Computed values

compound, space group, theory, elastic shear modulus [GPa], tensile modulus [GPa]
La3Pd4Zn4, "Immm, orthorhombic", r²SCAN, 19, 52
Co4SiP3, "Pm, monoclinic", r²SCAN, 128, 320
LaHgGa, "P6_3mc, hexagonal", r²SCAN, 41, 101
ScNi2Ga, Pnma, PBE, 29.9, 83
RbKPtC2, "P3m1, trigonal", r2SCAN+rVV10, 19, 49
LiB6S3, "R-3, rhombohedral", PBE, 44, 113
Ta2MoN3, "P6_3/mmc, hexagonal", PBE, 242.6, 587
marcasite-type iron diselenide, "Pnnm, orthorhombic", PBE, 93, 221
ScIn, P4/mmm, r²SCAN, 40, 100
Tl2HgO2, "C2/m, monoclinic", r2SCAN+rVV10, 13, 33
iridium(III) sulfide, "R-3c, rhombohedral", r²SCAN, 97.6, 248
V3AsN, "Cmcm, orthorhombic", r²SCAN, 79.8, 205